First-principles data

* ordered PbSe0.75S0.25 (#221): WC (remark: doubtful: it includes the strain energy of another functional's geometry) excess enthalpy over a mechanical mixture of Fm-3m PbSe and Fm-3m PbS 9.504 meV atom⁻¹